With r2SCAN+U, we obtain for Cs3 Fe2 O6 Y1 (space group P-3m1, no. 164) a magnetic moment of 0.0 μB per atom. Calculations on Li1 Rh1 Se2 (space group P-3m1, no. 164) with mBJ yield a computed E_g^dir − E_g (mBJ) of 0.19 eV. Calculations on Li1 Mn1 Se2 (space group P-6m2, no. 187) with DFT (PBE) yield a computed energy band gap of 0.0 eV. Calculations on Cl2 Ho1 O2 Sc1 (space group Pmma, no. 51) with r2SCAN+rVV10 yield a density of 5.31 g/cc and an energy relative to competing phases of 46 meV per atom. Calculations on the Au3 Cd1 (112) surface (space group I4/mmm, no. 139) with r2SCAN meta-GGA yield a surface energy of 0.9 J/m². With r2SCAN+D4, we obtain for Ge2 Sb2 Se3 Te2 (space group P-3m1, no. 164) a magnetic moment of 0.0 μB per atom. With r2SCAN+U, we obtain for Fe1 Mg2 O4 (space group C2/c, no. 15) a largest atomic magnetic moment of 3.32 μB, a saturation magnetic polarisation J_s of 0.00 T and an energy change from FM to the most stable non-FM ordering of -16 meV per magnetic atom. With r2SCAN meta-GGA, we obtain for Mg2TiO4 (space group Pbam) a computed energy band gap of 3.0 eV. Calculations on B4 Nb1 Sc1 (space group P6/mmm, no. 191) with r2SCAN meta-GGA yield a computed energy band gap of 0.0 eV. Calculations on Ca2 H4 Sr1 Te1 (space group P4/mmm, no. 123) (gap: HSE06, wavelength: 589, thickness: 500) with r2SCAN with independent particles and HSE06's gap yield a high-frequency dielectric constant ε_∞ in the independent-particle approximation of 4.89. Calculations on Ag1 Cs2 P1 S4 (space group Fddd, no. 70) with r2SCAN+rVV10 yield a magnetic moment of 0.0 μB per atom. Calculations on Mo2 Ni1 O7 (space group P6_3/mmc, no. 194) with r2SCAN+U yield a cell volume per atom of 20 A^3/atom.